Calculated properties

1. ScNi₂P₂ [P3̄m1], Ta substitutional on Sc, 1/6 substitution: HSE06 substitutional energy 1.2 eV
2. ε-Ti₂N, In substitutional on Ti, 1/16 substitution: r2SCAN substitutional energy 3.8 eV
3. MgZn3S2Se2 [P3m1], Te substituting for S (site 2 of 4), 1 in 12: HSE06 (remark: doubtful: it includes the strain energy of another functional's geometry) substitutional energy 0.7 eV
4. Sn₂Ge₂SSe₇ [P1], Al substitutional on Ge (next to 6 Se), 1/4 substitution: LDA (remark: doubtful: it includes the strain energy of another functional's geometry) substitutional energy -1.3 eV
5. In₂Al₅As₇ [Cm], Si substitutional on Al (site 2 of 5), 1/15 substitution: rev-vdW-DF2 (remark: doubtful: it includes the strain energy of another functional's geometry) substitutional energy 1.8 eV
6. HfSnTe₄ [Cmc2₁], Se substitutional on Te (site 4 of 4), 1/24 substitution: rVV10 substitutional energy -0.4 eV
7. Cr₃Si [Pm3̄n], In substitutional on Cr, 1/24 substitution: r2SCAN substitutional energy 3.8 eV
8. PtPd₃Al₃Si [R3], Ag substitutional on Pt, 1/4 substitution: r2SCAN substitutional energy 2.4 eV
9. MgGa₂ [I4/mmm], Al substitutional on Mg, 1/9 substitution: PET-OMat-S (machine-learned potential) substitutional energy 0.3 eV
10. NiCu6Al [P4/mmm], Ag substituting for Cu (next to 2 Al, 8 Cu and 2 Ni), 1 in 24: SG4 (remark: doubtful: it includes the strain energy of another functional's geometry) substitutional energy 0.5 eV
11. Cu₁₁In₉ [P2/m], Pb substitutional on In (site 1 of 5), 1/18 substitution: PBEsol (remark: doubtful) substitutional energy 0.8 eV
12. rhombohedral BiFeO₃ [R3c], Sb substitutional on Fe, 1/8 substitution: r2SCAN+rVV10 substitutional energy 2.0 eV
13. MnGaGe [P4/nmm], In substitutional on Ga, 1/8 substitution: r2SCAN substitutional energy 0.4 eV
14. Mn2CoAl3 [P4/mmm], Ge substituting for Al (12-fold site), 1 in 12: MACE-MPA-0 (machine-learned potential) substitutional energy 0.5 eV
15. Ti₂MoAlC₂ [P6₃mc], Ga substitutional on Al, 1/8 substitution: PBEsol substitutional energy -0.1 eV
16. Tl4ZrS4 [C2/m], Zn substituting for Tl (4-fold site), 1 in 12: LDA (remark: doubtful: it includes the strain energy of another functional's geometry) substitutional energy 0.8 eV
17. D022 NbPd₃ [I4/mmm], Re substitutional on Nb, 1/9 substitution: r2SCAN+SOC (remark: doubtful: it includes the strain energy of another functional's geometry) substitutional energy 2.5 eV
18. Ga₄N₃As [Pm], P substitutional on As, 1/4 substitution: SevenNet-0 (machine-learned potential) substitutional energy -0.4 eV
19. Sn₄SSe₇, Bi substitutional on Se (site 7 of 7) in a sheet, 1/21 substitution: MACE-MPA-0 (machine-learned potential) substitutional energy 1.3 eV
20. Fr₂LiYAt₆ [I4/mmm], Br substitutional on At, 1/18 substitution: r2SCAN+D3(BJ) substitutional energy -0.9 eV
21. Ga2SbS4 [I4/m], Ge substituting for Sb, 1 in 4: PBEsol substitutional energy 0.1 eV
22. CoIn₈ [P31m], Pb substitutional on In (next to 9 In), 1/24 substitution: HSE06 substitutional energy 0.1 eV
23. Zn₂SSe [Pmc2₁], Al substitutional on Zn (site 3 of 4), 1/16 substitution: r2SCAN substitutional energy 1.3 eV
24. Ir₄Si₅ [P2₁/m], Cd substitutional on Ir (next to 3 Ir and 7 Si), 1/16 substitution: PBEsol substitutional energy 3.5 eV